Calculated properties

K4CdAs2 [R-3m] | HSE06 hybrid DFT | B_0 16 GPa
Pb3Sn3S2Se4 [P-3m1] | PET-OMat-S (machine-learned potential) | B_0 48 GPa